DFT results

compound	space group	system	theory	remark	result
V2TaNbO8	Cmm2	neutral V vacancy (site 2 of 2), 24-atom cell	DFT (PBEsol)	-	density of states within about 0.4 eV of the Fermi energy 0.273 states/eV per atom; spin polarization near the Fermi level 78.94 %; total spin magnetic moment of the cell 2.998 μ_B; largest local spin magnetic moment μ$_{spin}$ 1.206 μ_B
C$_{4}$NbTaTi$_{2}$	Pmmm, orthorhombic	neutral Ta-on-Ti antisite, 32-atom cell	r2SCAN meta-GGA	-	density of states within about 0.4 eV of the Fermi energy 0.274 states/eV per atom
LaNiO2	P4/mmm	Cl substituting for O, 1 in 16	DFT (PBEsol)	-	density of states within about 0.4 eV of the Fermi energy 0.185 states/eV per atom; total spin magnetic moment of the cell 0.000 μ_B; largest local spin magnetic moment μ$_{spin}$ 0.691 μ_B
PdSn$_{2}$	Fm$\bar{3}$m, cubic	neutral Pd-on-Sn antisite, 24-atom cell	DFT-LDA	doubtful	density of states within about 0.4 eV of the Fermi energy 0.454 states/eV per atom